Calculated properties

| Crystal | Symmetry | Case | Method | Result |
|---|---|---|---|---|
| ScV2B6 | P6/mmm | Mn substituting for V, 1 in 12 | DFT-PBEsol | density of states within about 0.4 eV of the Fermi energy 0.313 states/eV per atom; spin polarisation near the Fermi level 5.21 %; M_tot per cell 2.774 μB; highest spin magnetic moment among all atomic sites 2.131 μB |
| Rh2Mo | Cmcm, No. 63 | neutral vacant Rh site (Vac_{Rh}) (next to 4 Mo and 8 Rh), 36-atom cell | DFT (r2SCAN) | density of states within about 0.4 eV of the Fermi energy 0.781 states/eV per atom |
| NiHf4Si | P4/mcc, No. 124 | - | rMS-RPBEl | density of states within about 0.4 eV of the Fermi energy 0.941 states/eV per atom |
| TaNbC2 | P31m | - | DFT-PBEsol | density of states within about 0.4 eV of the Fermi energy 0.527 states/eV per atom |